According to the RPA on a second structure type (on r2SCAN's orbitals), AlLiO₂ in I4̄2d (type: NaFeO2) has a relative energy of the α-NaFeO2-type form by the RPA of -40 meV per atom and an absolute RPA energy difference from the α-NaFeO2-type form of 40 meV per atom.

At the r2SCAN+rVV10 level, ErY3Cu4Ge4 in P3m1 (no spin) shows a bulk modulus of 91 GPa.

At the HSE06+D3 level, CdSbAs in I2₁2₁2₁ shows a magnetic moment of 0.00 μB/atom.

At the r2SCAN+DMFT at 600 K level, Cu₃O₄ in Pm3̄n (double counting: following, bands: r2scan, kelvin: 600) shows a magnetic ions' share of the states at the poorer edge of the gap by DMFT, taken as 0 if there is no gap or a wide band sets it of 0.00 %.

At the r2SCAN+U level, orthorhombic CrNdO₃ shows a formation energy of -3.16 eV/atom.

At the r2SCAN+U level, trirutile Fe₂LiF₆ in P4₂nm shows a calculated band gap of 0.95 eV.

According to r2SCAN+U, FeCuYBaO₅ in I4/mmm has a shear modulus of 69 GPa and a Young's modulus of 177 GPa.

According to DFT (r2SCAN), ZrO₂(201) surface in P4₂/nmc has a surface energy of 1.34 J/m2. Experiment gives ZrO2 (tetragonal, P42/nmc) a mean surface energy of 0.9 J/m² (powder, nanostructure, surface enthalpy, nanocrystalline, area from XRD crystallite size, oxide melt solution calorimetry).